DFT results

Crystal; Case; Theory; Remark; Length of the shortest nitrogen–hydrogen bond [Å]; Longest N–H bond [Å]; Adsorbate–surface N–C bond length [Å]; r(H···A) as hydrogen-bond acceptor from O–H [Å]; H···acceptor distance of the hydrogen bond donated to O [Å]; Vertical position with respect to the top non-H surface atom prior to adsorption [Å]
(101)-oriented α-cristobalite SiO₂ with 4.9 × 10¹⁴ surface OCH₃ groups/cm²; "N atom (in NH2; bonded to 2 H, and to C of the surface; accepting an H bond from O, donating an H bond to O) of reacted NH3 (split into CH5N (with CH3 from the slab, with no bond to the surface) and H (on O)), surface coverage 0.61 nm⁻²"; r2SCAN+rVV10; other products may be lower; 1.01; 1.02; 1.47; 1.61; 2.22; 0.3